Calculated properties

With the study of a defect (r²SCAN+rVV10, along one configuration coordinate), we obtain for substitutional Na on the Cd site (NaCd) in ordered Mg0.5Cd0.5Se (P-4m2) a FWHM of the defect emission band at room temperature of 0.36 eV and a total Huang-Rhys (HR) factor of the defect centre of 16.6.

With the study of a defect (r²SCAN+rVV10, along one configuration coordinate), we obtain for substitutional Cu on the In site (CuIn) in AgMg2InTe4 (I-42m) a FWHM of the defect emission band at room temperature of 0.19 eV.

Calculations on substitutional Sb on the Se site (SbSe) in ordered MgSe0.75S0.25 (R3m) with the study of a defect (r²SCAN+rVV10, along one configuration coordinate) yield a FWHM of the defect emission band at room temperature of 0.43 eV and a total Huang-Rhys (HR) factor of the defect centre of 16.9.

With the study of a defect (r²SCAN, along one configuration coordinate), we obtain for substitutional P on the N site (PN) in MgB9N (R-3m) a FWHM of the defect emission band at room temperature of 0.45 eV and a total Huang-Rhys (HR) factor of the defect centre of 8.7.